Simulation summary

According to r2SCAN, Pd₆AuHg (space group C2/m) has a density of 13.59 g/cm³, an energy above competing phases of -5 meV/atom, a cohesive energy of 3.68 eV/atom and a states at Fermi level of 0.99 per eV per atom.